DFT results

Ca3SnF2 [#63], mobile electrons by HSE06+SOC → Seebeck coefficient S at T = 300 K and doping concentration 1e+18 cm⁻³ -537 μV/K, Seebeck coefficient S at T = 300 K and doping concentration 1e+19 cm⁻³ -341 μV/K, Seebeck coefficient S at T = 300 K and doping concentration 1e+20 cm⁻³ -159 μV/K, Seebeck coefficient S at T = 300 K and doping concentration 1e+21 cm⁻³ -58 μV/K
Pr(SO4)Cl [#14] by r2SCAN meta-GGA → electronic contribution to the dielectric constant 3.14, lattice contribution to the permittivity ε_latt 7.34, index of refraction 1.77, birefringence 0.034, normal-incidence reflectance below the band gap 0.077, high-frequency polarizability α∞ 10.6 Å³ per formula unit
BaSnSi2O6 [Cmcm], electrons by HSE06+SOC → Seebeck coefficient S at T = 900 K and doping concentration 1e+18 cm⁻³ -679 μV/K, Seebeck coefficient S at T = 900 K and doping concentration 1e+19 cm⁻³ -481 μV/K, Seebeck coefficient S at T = 900 K and doping concentration 1e+20 cm⁻³ -287 μV/K, Seebeck coefficient S at T = 900 K and doping concentration 1e+21 cm⁻³ -116 μV/K
Cd4OF6 [P42/nmc] by r2SCAN meta-GGA → rms displacement of Cd along c at 298 K 0.087 Å, 298 K rms displacement ⟨u_⊥c²⟩^(1/2) of cadmium atoms 0.089 Å, rms displacement of O along c at 298 K 0.095 Å, 298 K rms displacement ⟨u_⊥c²⟩^(1/2) of oxygen atoms 0.085 Å, rms displacement of F along c at 298 K 0.103 Å, 298 K rms displacement ⟨u_⊥c²⟩^(1/2) of fluorine atoms 0.108 Å
TiOCl [#59] by r2SCAN+U+rVV10 and HSE06 → electronic contribution to the dielectric constant 3.75, lattice contribution to the permittivity ε_latt 7.03, index of refraction 1.94, birefringence 0.178, normal-incidence reflectance below the band gap 0.102, high-frequency polarizability α∞ 5.86 Å³ per formula unit
barite (BaSO4), holes by HSE06+SOC (remark: The holes are so heavy that they may hop rather than move in bands, which the calculation assumes) → Seebeck coefficient S at T = 600 K and doping concentration 1e+18 cm⁻³ 862 μV/K, Seebeck coefficient S at T = 600 K and doping concentration 1e+19 cm⁻³ 664 μV/K, Seebeck coefficient S at T = 600 K and doping concentration 1e+20 cm⁻³ 466 μV/K, Seebeck coefficient S at T = 600 K and doping concentration 1e+21 cm⁻³ 271 μV/K
EuCrTeO6 [#163], at 600 K by r2SCAN meta-GGA → third-order anharmonic force in classically sampled thermal configurations as a percent of the harmonic force 20, four-phonon scattering as a percentage of all scattering of heat-carrying phonons 7, coherences' conductivity κC as a percentage of total lattice thermal conductivity 8
AlSiTe3 [P-31m] by r2SCAN+SOC (remark: The undoped crystal's own electrons and holes change the coefficient by 10 μV/K or more up to 10¹⁸ per cm³ at 900 K, and the second set's often at heavier doping and lower temperature too. Those values hang on the gap, and on giving electrons and holes the same relaxation time. r2SCAN usually makes a gap too narrow. HSE06 gives these bands a gap of 1.47 eV) → thermoelectric power of the undoped crystal parallel to the a axis at 600 K -164 μV/K, thermoelectric power of the undoped crystal parallel to the a axis at 900 K -309 μV/K, Seebeck coefficient Sc of the undoped material at 600 K -640 μV/K, Seebeck coefficient Sc of the undoped material at 900 K -304 μV/K